DFT results

Task: estimate the PBE+D3(BJ) result for a two-dimensional crystal of NbHfSe₄ (P2/m, No. 10) (3 layers).
Answer: average nearest-neighbour interatomic distance 2.618 Å, geometric thickness (center to center of the outermost atoms) 15.46 Å and average layer-to-layer distance 6.078 Å

Q: What does optB88-vdW give for a neutral H interstitial defect in nevskite (bismuth monoselenide) (36-atom cell)?
A: The calculated ε(lowest unoccupied) − ε(highest occupied) is 0.000 eV.

Task: estimate the LDA result for the (100) surface of GeSiO4 (P21) (4.3 Å film) (remark: doubtful: it includes the strain energy of another functional's geometry).
Answer: surface formation energy 0.54 J/m^2

Q: What does HSE06@PBE give for ZrPbS₃ (010) (Pnma, No. 62) (3.7 Å film)?
A: The ionisation energy is 6.71 eV.

Task: estimate the PBEsol result for a substitutional N impurity at the C site in ZrC (zirconium carbide) (P6₃/mmc, No. 194) (1 in 16).
Answer: a 3.852 Å, c-axis lattice parameter 4.665 Å, average nearest-neighbor distance at the 5-coordinate dopant site 2.259 Å and per-atom volume change ΔV/V_0 -0.599 %

Q: What does PBE give for a neutral Hf interstitial in Zr3Hf3N8 (Imm2) (28-atom cell)?
A: The maximum host-atom displacement Δr_max is 1.513 Å.

Q: What does PBEsol give for CrCuF₄ (Cmmm, No. 65)?
A: The magnetic moment per atom is 0.50 μ_B/atom.

Q: What does PBE give for SnGe₅ (001) (C2/m, No. 12) (10.7 Å film, hydrogen-capped)?
A: The surface energy γ relative to the bulk crystal and gas-phase H₂ is 0.532 J/m^2.

Task: estimate the PBEsol result for WC-type molybdenum mononitride (P6̄m2, No. 187).
Answer: N(E_F) 0.525 states/eV per atom and average band velocity magnitude at E_F 6.508 10⁵ m/s

Q: What does PBEsol give for the (11-20) surface of ScInAlN3 (P3m1) (4.7 Å film)?
A: The surface formation energy is 2.50 J/m^2.

Task: estimate the PBE result for P substituting for N (site 5 of 6) in GaAl2N3 (P3m1) (1 in 24).
Answer: ΔE_sub 3.16 eV

Q: What does LDA give for the (10-10) surface of wurtzite AlN (P63mc) (10.8 Å film)?
A: The ionisation energy is 5.92 eV.
In the lab, AlN (P63mc) shows an ionisation energy of 9.5 eV (air-exposed epitaxial film, unchanged after sputter and anneal, synchrotron ARUPS).